Calculated properties

DD-RSH-CAM predicts that CdCN2 (I-42d) (on the lattice of ZnCN2) (remark: doubtful: a control may not isolate what it is meant to, or may not be quite as described) has a calculated minimum vertical band gap of 4.771 eV.
PET-OMat-S (machine-learned potential) predicts that Cu2MgSiTe4 (I-42m) has a B_0 of 48 GPa.
r²SCAN+D3(BJ) gives monoclinic AuPS2 (No. 6) an atomic volume of 21.9 Å^3/atom.
DFT (PBEsol) predicts that Nb2GaC MAX phase (No. 194) (remark: without LO-TO splitting) has a highest Γ-point phonon frequency of 657 1/cm.
SevenNet-0 (machine-learned potential) gives tetragonal Ag2CdSiO4 (No. 121) an atomic volume of 14.8 Å^3/atom.
DFT-LDA gives rhombohedral TlHF2 (No. 166) a m_e* of 0.58 m_0.
HSE06 hybrid DFT predicts that triclinic K4NiP2S8 (No. 2) (remark: without LO-TO splitting) has a highest Γ-point phonon frequency of 605 1/cm.
r2SCAN meta-GGA gives rhombohedral GaRhF6 (No. 148) an enthalpy of formation of -2.33 eV per atom.
DFT (PBEsol) predicts that rhombohedral InGa2B2Sb5 (No. 160) (P = 1.5 GPa) (remark: without LO-TO splitting) has a highest Γ-point phonon frequency of 550 1/cm.
PET-OMat-S (machine-learned potential) predicts that tetragonal BeCu2SnS4 (No. 121) has a wavenumber of the lowest-lying optical phonon at the Brillouin zone centre (negative if imaginary) of 81.77 1/cm.
DD-PBE0 predicts that rhombohedral BiFeO3 (-1.5% [0001] uniaxial strain, lateral dimensions fixed) has a calculated electronic band gap of 1.98 eV.
B3PW91 gives orthorhombic Sr2AuSb (No. 38) (remark: doubtful) a calculated minimum vertical band gap of 0.534 eV.